Simulation summary

RPBE predicts that Cl diffusion along the Σ5 (001) twist grain boundary in fcc Rh (remark: the same calculation in r2SCAN missed its lab check; may depend on the cell's width) has an energy of the Cl interstitial/interstitialcy relative to the lowest-energy Cl configuration there of 0.98 eV.